host-network oxygen near the interface of a-InGa₃Zn₂O₈ covered by a-Al₂O₃, 0.7 Å into the amorphous Al2O3 from interface 1, total charge +1, reaction: O-H → H on another O, sought towards the channel's middle by HISS (remark: one path at one site in one model; the reactants have a lower arrangement; not checked against measurements) → E_a,fwd 0.48 eV, reaction energy -1.24 eV
6-atom aluminum cluster on the (111) surface of rhodium, lowest-lying isomer found, unreacted with the support by DFT (PBEsol) (remark: the same calculation in r2SCAN+rVV10 missed its lab check; a larger cell may hold a lower, longer shape) → average adatom–adatom binding energy per atom of the cluster, isolated-adatom reference (positive = attractive) 0.22 eV, adatom detachment energy (one atom, final state an isolated adatom) 0.42 eV, energy per atom relative to the bulk metal -1.17 eV, per-atom atomization energy of the supported cluster, to free atoms and the bare surface 4.98 eV, ΔE of fission into supported clusters of size 4 and 2 0.68 eV, ΔE of fission into supported clusters of size 3 and 3 0.39 eV
F-43m SiGe host with thallium incorporated at 3.12% of the silicon lattice positions (7.3×10²⁰ cm⁻³), long-range-ordered alloy, regularly spaced neutral dopants, constrained to the pristine r2SCAN cell, no SO coupling by TASK on r²SCAN geometries (remark: not checked against measurements) → rigid-band E_V − E_F of the undoped host at the same hole density 0.329 eV, DOS(E_F) of the pristine host under equivalent rigid-band hole doping 3.6e+21 per eV per cm³
an isolated pair of neutral P and Lu atoms, lowest electronic state found, relative to the separate atoms by scalar-relativistic Hartree-Fock (remark: not checked against measurements) → potential energy of interaction with the atoms 1.2 Å apart 52.52 eV, potential energy of interaction with the atoms 1.3 Å apart 34.79 eV, potential energy of interaction with the atoms 1.4 Å apart 23.42 eV, potential energy of interaction with the atoms 1.5 Å apart 15.72 eV, potential energy of interaction with the atoms 1.6 Å apart 10.44 eV, potential energy of interaction with the atoms 1.8 Å apart 3.943 eV
CoCp(CO)2 adsorbed on fluorinated β-Ga2O3(010), with 2.9 terminal F and 8.7 bridging F per nm², coverage 0.73 × 10¹⁴ cm⁻², molecular state by r²SCAN+rVV10 (remark: the surface is metastable, as it has a lower form; a bond of the surface opens) → shortest bond length between an Co atom of the adsorbate and an Ga atom of the surface 2.46 Å, largest Δd(Co-C) on adsorption 0.046 Å, largest adsorption-induced change in C-C bond length 0.034 Å, largest Δd(C-O) on adsorption -0.014 Å
α-cristobalite SiO2(101) with 4.9 F per nm², after replacing 0.6 O per nm² by 2 F each, 1.63 nm² cell by r²SCAN+rVV10 → q_Si from Bader analysis before modification, averaged over surface Si that will bond to 1 added F 3.37 e, avg. Bader partial charge, surface Si carrying 1 added F, after modification 3.38 e, mean interatomic distance, prior to modification, along the Si–O back bonds that stay intact, for surface Si binding 1 added F 1.612 Å, average backbond length to O after the modification for surface Si bound to 1 of the added F (intact backbonds only) 1.604 Å
AgCa₂Si₃ [Fmmm], structure optimized with r2SCAN, axes chosen so that c > b > a by LAK → G/A (ballistic) across (001) 0.0972 ×10¹⁵ S/m², G/A (ballistic) across (100) 0.137 ×10¹⁵ S/m², G/A (ballistic) across (010) 0.0783 ×10¹⁵ S/m², G/A (ballistic) across (110) 0.110 ×10¹⁵ S/m², G/A (ballistic) across (101) 0.126 ×10¹⁵ S/m², G/A (ballistic) across (011) 0.0888 ×10¹⁵ S/m²
[WOF(OH)₂(H₂O)₂] in aqueous solution, octahedral structure, 2S + 1 = 2 by B3LYP-D4/C-PCM with 12 explicit outer waters → d_avg(W–F) 1.980 Å, average W–O distance to the oxo ligands 1.727 Å, mean tungsten–oxygen distance for coordinated OH⁻ 1.973 Å, mean bond length ⟨W–O_w⟩ 2.242 Å, no. of H-bonds donated to outer H₂O 6, number of solute–outer water hydrogen bonds with the solute as acceptor 3
AlH₂(CH₃O)* → AlH(CH₃O)* + H* on the Al-terminated Al₃Ta(110) surface by harmonic transition-state theory on rev-vdW-DF2 (remark: this method missed its lab check on barriers) → log10 k_f(200 °C) in s⁻¹ 6.6, log10 k_f(300 °C) in s⁻¹ 7.9, log10 k_f(400 °C) in s⁻¹ 8.8, log10 of the fraction of gas-phase collisions with the surface that lead to reaction at 300 °C 0.0
amorphous InGaZnO4 of low density (5.53 g/cm³), O atom (of a hydroxyl; neighbours Ga at 1.91 Å (which has 4 O), Zn at 2.01 Å (4 O), In at 2.41 Å (6 O); H at 0.996 Å; 1.0 Å from the defect) at interstitial H (charge +1; as a hydroxyl; nearest metals Zn at 2.4 Å, Ga at 2.5 Å, Ga at 2.5 Å, In at 2.6 Å and In at 3.0 Å), 1 eV broadening, energy scale calibrated to ZnO's measured peak by LAK with a full core hole on r²SCAN geometries (remark: such values missed their lab check; a learned potential made the glass) → X-ray absorption onset E_onset at the O K edge (0.25 Mb criterion) 534.09 eV, O K-edge XAS centroid (528–548 eV) 539.77 eV, O K-edge NEXAFS peak position (1st of 3) 535.5 eV, O K-edge XAS peak position (peak 2 of 3) 538.4 eV, position of the 3rd of 3 oxygen K-edge X-ray absorption peaks 541.0 eV
4H-SiC [P63mc], C on Si's site next to C on Si's site, 4H polytype, charge +2, C1 symmetry, local vibrational mode: the highest of 4 found about its light atoms, mainly a stretch of C-C by r2SCAN meta-GGA (remark: the structure may be metastable in r2SCAN; the structure changed as it relaxed; further local modes may be missing) → share of the mode's kinetic energy (on the defect's C with the shorter distance to its nearest C) 0.53, squared amplitude of the mode's normalized mass-weighted eigenvector on one C atom 1.50 Å from the defect's C 0.41, angle of the motion from the c axis (for the defect's C with the shorter distance to its nearest C) 61 degrees
hafnium nitride (HfN) [Fm3̄m], vacancy-mediated Au diffusion, replacing nitrogen, with a nitrogen-site vacancy as its partner by r2SCAN meta-GGA (remark: not checked against measurements) → vacancy–solute binding energy, positive for attraction 0.18 eV
single Br-for-Si substitution 0.6 Å under the mixed Co–Si termination of CoSi(100), Br moves off-site on relaxation by RPBE on rescaled rev-vdW-DF2 geometries (remark: the same calculation in rev-vdW-DF2 missed its lab check on pure metals; the clean slab may be magnetic) → E_f(Br_Si) vs. HBr(g) − 0.5 H₂(g) and solid Si 1.28 eV
self-trapped holes (peroxide, charge state +2) in amorphous In-Ga-O (In:Ga = 1:5), on atoms within a few Å of an O site at the top of the valence band, originally bonded to Ga at 1.77 Å, Ga at 1.79 Å by r2SCAN meta-GGA (remark: a learned potential made the glass; not checked against measurements, and a related check on crystals missed; a single hole may be bound too weakly; one site in one model; the holes would rather be in the valence band) → correlation energy U including structural relaxation 0.30 eV
hydroxylated monoclinic ZrO2(-111), with 4.5 bridging OH per nm², reaction O-[C4H12NSi]* + MoO2Cl2 → O-MoOCl2(O[C4H12NSi])* at a full inhibitor layer of bis(dimethylamino)dimethylsilane (bound by SiMe2(NMe2)2 + H* → SiC4H12N* + C2H7N; 2.3 per nm²), less one molecule per cell,, 1.33 nm² cell by r²SCAN+rVV10 → QTAIM charge of the reacting Si atom at the transition state 3.08 e, QTAIM charge of the reacting Mo atom at the transition state 2.62 e
Cu3Au-type Ir₃V by r2SCAN meta-GGA (remark: not checked against measurements) → open-sheet share of the Fermi surface area 54 %, closed hole pocket share of the Fermi surface area 46 %